Calculated properties

[vdW-DF3-opt2] tetragonal intermetallic SrCa2Zn3 (P4/mmm, #123): density of states within about 0.2 eV of the Fermi energy = 0.727 states/eV per atom
[r²SCAN] tetragonal lead cadmium tin telluride (Pb2CdSnTe4) (P4mm, #99), (110) facet, d_slab = 15.8 Å: density of states within about 0.2 eV of the Fermi energy = 0.040 states/eV per atom
[HISS] orthorhombic intermetallic LaYIrGa (Amm2, #38): density of states within about 0.2 eV of the Fermi energy = 0.604 states/eV per atom, ⟨vF⟩ = 4.311 10⁵ m/s
[BEEF-vdW] hexagonal magnesium copper phosphide (MgCuP) (P-62m, #189), (10-10) facet, d_slab = 21.7 Å (remark: doubtful): density of states within about 0.2 eV of the Fermi energy = 0.099 states/eV per atom
[r²SCAN] tetragonal magnesium copper zinc selenide (MgCuZn2Se4) (I-42m, #121), (100) facet, d_slab = 14.0 Å: density of states within about 0.2 eV of the Fermi energy = 0.406 states/eV per atom
[AM05] tetragonal intermetallic CaAu2GaAl (I-4m2, #119): density of states within about 0.2 eV of the Fermi energy = 0.458 states/eV per atom
[HSE] rhombohedral intermetallic Ni2AuIn4 (R-3m, #166): density of states within about 0.2 eV of the Fermi energy = 0.365 states/eV per atom
[r²SCAN] La2SbSe, (11-20)-oriented film, roughly 9 Å in thickness, corresponding to a {110} face of the cubic parent: density of states within about 0.2 eV of the Fermi energy = 0.477 states/eV per atom
[OFR2] (100)-oriented orthorhombic intermetallic La3Ni surface (Pnma, #62), d_slab = 10.5 Å: density of states within about 0.2 eV of the Fermi energy = 1.365 states/eV per atom
[r2SCAN+rVV10] tetragonal lanthanum cobalt palladium phosphide (LaCoPdP2) (P4/nmm, #129): density of states within about 0.2 eV of the Fermi energy = 0.380 states/eV per atom
[DFT-LDA] Ti3SnC (P4/mbm), (100) surface, 8.9 Å film: density of states within about 0.2 eV of the Fermi energy = 1.008 states/eV per atom
[GGA-PBEsol] Ca4YIn5 (P4/mmm), (110) surface, 10.7 Å film (remark: doubtful): density of states within about 0.2 eV of the Fermi energy = 0.698 states/eV per atom
[GGA-PBEsol] CrIrCo2 (Cmcm), (110) surface, 8.8 Å film (remark: doubtful): density of states within about 0.2 eV of the Fermi energy = 1.214 states/eV per atom, spin polarization P close to the Fermi level = -5.56 %, largest single-site spin moment (m_max) = 1.258 Bohr magnetons
[HSE] RbMnSe2 (I-4m2), (100) surface, 7.9 Å film: density of states within about 0.2 eV of the Fermi energy = 0.210 states/eV per atom, spin polarization P close to the Fermi level = 100 %, largest single-site spin moment (m_max) = 4.251 Bohr magnetons
[GGA-PBEsol] (10-10)-oriented NiAs-type niobium(II) sulfide surface, d_slab = 14.1 Å: density of states within about 0.2 eV of the Fermi energy = 0.641 states/eV per atom
[HSE12s] rhombohedral barium arsenide (Ba3As) (R-3m, #166), (11-20) facet, d_slab = 6.9 Å: density of states within about 0.2 eV of the Fermi energy = 0.698 states/eV per atom
[GGA-PBEsol] Ti4C2PSe (P-6m2), (11-20) surface, 4.8 Å film: density of states within about 0.2 eV of the Fermi energy = 0.627 states/eV per atom
[r²SCAN] Sc3Te2S2 (C2/m), (010) surface, 9.4 Å film: density of states within about 0.2 eV of the Fermi energy = 0.412 states/eV per atom
[GGA-PBEsol] (100)-oriented tetragonal intermetallic AgSnBi surface (I4mm, #107), d_slab = 6.7 Å (remark: doubtful): density of states within about 0.2 eV of the Fermi energy = 0.478 states/eV per atom
[r2SCAN+SOC] (100)-oriented tetragonal intermetallic Ta2NbW5 surface (I4/mmm, #139), d_slab = 11.3 Å (remark: doubtful): density of states within about 0.2 eV of the Fermi energy = 0.609 states/eV per atom
[MS-PBEl] Ba2O (P4/nmm), (100) surface, 5.1 Å film: density of states within about 0.2 eV of the Fermi energy = 1.095 states/eV per atom
[r2SCAN+SOC] TaMo10 (C2/m), (100) surface, 11.2 Å film: density of states within about 0.2 eV of the Fermi energy = 0.717 states/eV per atom
[MVS] tetragonal scandium niobium silicide (ScNbSi) (P4/nmm, #129): density of states within about 0.2 eV of the Fermi energy = 0.915 states/eV per atom
[HSE] tetragonal La2AsSe (P4/mmm, #123): density of states within about 0.2 eV of the Fermi energy = 0.312 states/eV per atom, ⟨vF⟩ = 8.163 10⁵ m/s
[r²SCAN] monoclinic intermetallic PtPd4Bi (C2/m, #12): density of states within about 0.2 eV of the Fermi energy = 0.582 states/eV per atom
[HISS] tetragonal intermetallic TaAuAg (P4/nmm, #129): density of states within about 0.2 eV of the Fermi energy = 0.307 states/eV per atom
[GGA-PBEsol] Ta5Mo (P-3m1), (10-10) surface, 15.9 Å film: density of states within about 0.2 eV of the Fermi energy = 1.175 states/eV per atom
[optB88-vdW] (11-20)-oriented hexagonal intermetallic LaPtPdIn surface (P-6m2, #187), d_slab = 6.9 Å: density of states within about 0.2 eV of the Fermi energy = 0.579 states/eV per atom
[r2SCAN+SOC] hexagonal platinum telluride (Pt2Te) (P6_3/mmc, #194), (0001) facet, d_slab = 8.7 Å: density of states within about 0.2 eV of the Fermi energy = 0.493 states/eV per atom
[HISS] (110)-oriented tetragonal intermetallic Fe3Co2Ni surface (P4mm, #99), d_slab = 5.2 Å: density of states within about 0.2 eV of the Fermi energy = 0.157 states/eV per atom, spin polarization P close to the Fermi level = 50.48 %, largest single-site spin moment (m_max) = 3.372 Bohr magnetons
[GGA-PBEsol] DyTiGe, (001) film, about 8 Å thick, with Sc for the outermost Dy: density of states within about 0.2 eV of the Fermi energy = 0.910 states/eV per atom, spin polarization P close to the Fermi level = -9.55 %, largest single-site spin moment (m_max) = 0.103 Bohr magnetons
[GGA-PBEsol] SrCaAg (C2/m), (001) surface, 14.5 Å film: density of states within about 0.2 eV of the Fermi energy = 0.807 states/eV per atom